First-principles data

VCo6Ge6 in P6/mmm by GGA-PBEsol -> atomic volume 12.3 Å³/atom
Zr3CAs in Cmcm by GGA-PBEsol -> atomic volume 16.8 Å³/atom
Ni2AuSn4 in R-3m by GGA-PBEsol -> atomic volume 19.4 Å³/atom
full-Heusler DyPd2Pb by GGA-PBEsol -> atomic volume 19.5 Å³/atom
GeSi5 in P21/m by r2SCAN+rVV10 -> atomic volume 20.4 Å³/atom
HfSeTe in F-43m by MACE-MPA-0 (machine-learned potential) -> atomic volume 30.1 Å³/atom
BeCd3S2Te2 in R3m by HSE -> atomic volume 27.0 Å³/atom
Cs2BaCd2S4 in C2/m by r²SCAN -> atomic volume 32.5 Å³/atom